DFT results

Within PBEsol ΔSCF on HSE06 geometries, a Si atom (bonded to 1 H at 1.49 Å, 2 O at 1.62 to 1.64 Å and 1 Si at 2.48 Å; bonded to the added H; 0.1 Å into the Si from the interface) at interstitial H (charge 0; spin moment 1 μB; 0.4 Å into the Si from the interface) in a stack of Si₄O₅N₂/Si(001) interface (remark: atoms' shifts narrowly missed their lab check; one small model of the interface; the mean of any spin-split line; the frozen core made Si's shifts 12% too large in test molecules) is found to have a core-level Si 2p binding-energy shift (relative to the same atom without the defect) of -0.18 eV.